DFT results

CH3 adsorbed on Ir(111) precovered with 1.9 acac per nm², 1.61 nm² cell, acac: acetylacetonate | rev-vdW-DF2 | q_ads (Bader) -0.14 e | change in work function due to adsorption -0.02 eV | ω_max of the adsorbate (harmonic) 3017 cm-1
Mo(CH2CHCH2)Cp(CO)2 adsorbed on Mo(110) precovered with 9.1 O per nm², 1.75 nm² of surface per periodic cell | rev-vdW-DF2 | q_ads (Bader) -2.24 e | change in work function due to adsorption -0.87 eV | ω_max of the adsorbate (harmonic) 3156 cm-1
Rh(CH2CHCHCH2)Cp adsorbed on Rh(211) precovered with 7.9 NH per nm², 1.78 nm² of surface per periodic cell | rev-vdW-DF2 | q_ads (Bader) -0.02 e | change in work function due to adsorption -0.22 eV | ω_max of the adsorbate (harmonic) 3152 cm-1